[PBE0-D3(BJ) on r²SCAN+rVV10 geometries] a-SnO2, reaction Sn-O + HCl → Sn-Cl + H-O of one molecule with one Sn-O bond, for one representative 2.07 Å Sn–O bond, attacked Sn coordinated by 5 O, leaving O by 3 Sn, at 113° and 128° to the breaking bond (remark: the same calculation in r2SCAN+rVV10 missed its lab check on reaction energies; a learned potential made the glass; other bonds change too; the search is unsure in glasses with a metal; the molecule falls apart with no barrier; the attacked bond doesn't fully break; includes a lasting rearrangement of the glass): reaction energy (from the free gas and the empty glass, negative if favourable) = 2.25 eV
[r²SCAN] amorphous In-Zn oxide (In:Zn = 2:1), O atom (bonded to 3 In; to 4 In without the defect; 2.74 Å from the defect) at an O vacancy (charge 0; the missing O was bonded to 3 In; nearest metals In at 1.3 Å, In at 1.7 Å, In at 3.4 Å, Zn at 3.5 Å and In at 3.5 Å) (remark: such values missed their lab check; a learned potential made the glass; the structure isn't a minimum in HSE06; it may ionize in a larger cell; includes a lasting rearrangement of the glass): quadrupole coupling C_Q of ¹⁷O = 4.93 MHz, field-gradient asymmetry η = 0.32
[r²SCAN] amorphous indium gallium zinc oxide with an atomic ratio of In:Ga:Zn = 1:1:2, O atom (bonded to 2 In and 2 Zn; 2.94 Å from the defect) at interstitial H (charge -1; as H on metal; nearest metals Zn at 1.6 Å, Ga at 1.7 Å, Ga at 3.5 Å, In at 3.5 Å and In at 3.6 Å) (remark: such values missed their lab check; a learned potential made the glass; usually not the lowest form at this charge): quadrupole coupling C_Q of ¹⁷O = 1.58 MHz, field-gradient asymmetry η = 0.77
[rev-vdW-DF2] reaction ScCp3* → ScCp2* + (Cp)* on Al/Sc-terminated Al3Sc(111) precovered with 6.9 H per nm², cell cross-section 2.03 nm^2 (remark: this method missed its lab check on clean surfaces' barriers; the surface itself rearranges; the search may have missed a lower arrangement of the layer; any barrier to entering the layer is left out; only an estimate, as no saddle converged): energy of the transition state relative to the gas-phase reactant = -0.79 eV
[r²SCAN on HSE06 geometries] sapphire (Al2O3), complex formed by a substitutional gallium impurity at the aluminum site and a substitutional carbon impurity at the oxygen site, charge +3, spin 1/2, about C1 symmetry, nucleus: O with 1 C at 1.42 Å and 3 Al at 1.95 to 2.08 Å, 1.42 Å from the atom with the most spin (remark: in a test radical the isotropic part was over 25% off the all-electron value): isotropic ¹⁷O hyperfine coupling a = -16.5 MHz, axial ¹⁷O hyperfine coupling b (A∥ = a + 2b) = -13.3 MHz
[r²SCAN] Σ5 (310)[001] STGB in fcc Ir, uniaxial strain along the GB normal at 0 K with no lateral strain, 44-site bicrystal supercell, shortest dimension 3.9 Å, 14 Å between GBs, E_cut = 450 eV, zero strain at the clean bicrystal length, positive in tension: normal stress (at 0% strain) = 0.0 GPa, normal stress (at 3% strain) = 15.1 GPa, normal stress (at 6% strain) = 26.8 GPa, normal stress (at 9% strain) = 35.2 GPa
[r²SCAN+rVV10] a 2-atom Ta cluster on TiN(111), with a full layer of NH in the places of the next N, lowest form found, including any reaction with the surface (remark: this method missed its lab check; it reacts with the surface, and a lower structure may well be missing; an idealized termination): binding energy per atom against isolated adatoms (positive if bound) = 0.07 eV, energy per atom relative to the bulk metal = -0.12 eV
[r²SCAN] w-AlN, substitutional manganese impurity at the aluminum site, N↑ − N↓ equivalent to 3 μB at q = +1 and 4 μB at q = 0 (remark: such values missed their lab check): emission width at 0 K (electron capture at charge +1) = 0.60 eV
[harmonic transition-state theory on optB88-vdW//rev-vdW-DF2] dissociation of adsorbed CH3OH into adsorbed CH3O and H on I-precovered Mo(321) (6.3 I atoms per nm²), cell cross-section 1.11 nm^2 (remark: the same calculation in rev-vdW-DF2 missed its lab check on clean surfaces' barriers; the layer rearranges into a higher form than its reference, and a lower one may exist): log10 of the forward rate constant in s⁻¹ (200 °C) = 8.3, log10 of the forward rate constant in s⁻¹ (300 °C) = 9.0, log10 of the forward rate constant in s⁻¹ (400 °C) = 9.5, log10 of the backward rate constant in s⁻¹ (300 °C, per site at unit coverages) = -1.5
[PBEsol ΔSCF on r²SCAN+rVV10 geometries] clean Cu(100) surface, N atom (bonded to 5 Cu of the surface) of adsorbed atomic N, adsorbate coverage of 0.99 per nm²: core-level N 1s binding energy (from the Fermi level, calibrated to one measured line) = 396.72 eV
[ωB97M-V/SMD//B3LYP-D4] first intermediate in the aqueous cleavage of the Si-H bond of SiH(SiH3)(OH)-H (a cluster model of silicon) by OH⁻, 3 further explicit waters, etchant at 1 mol/L, associative path; at this point: adduct: Si-H Wiberg bond order (bond to the leaving group) = 0.88, intrinsic atomic orbital charge on the central Si = 0.90 e, intrinsic atomic orbital charge on the leaving H = -0.21 e
[r²SCAN] gallium zinc oxide (amorphous, 5 Ga per 1 Zn), Zn atom (bonded to 4 O at 1.96 to 2.07 Å), pristine, quenched model 8 (remark: such values missed their lab check; a learned potential made the glass; the sign means little, as η is near 1): quadrupole coupling C_Q of ⁶⁷Zn = 17.6 MHz, field-gradient asymmetry η = 0.99